Q: What does r²SCAN+rVV10 give for the reaction [C2F3O2]* + HfCl4 → Cl* + [C2F3O2]HfCl3* at a full inhibitor layer of CF3COOH (bound by CF3COOH → C2O2F3* + ½ H2; 6.1 per nm²), less one molecule per cell, on bare Cu(111) (1.48 nm² cell)?
A: The net Bader charge of the reacting Cu atom at the TS is 0.12 e, the net Bader charge of the reacting O atom at the TS is -1.27 e, the net Bader charge of the reacting Hf atom at the TS is 2.51 e and the net Bader charge of the reacting Cl atom at the TS is -0.57 e.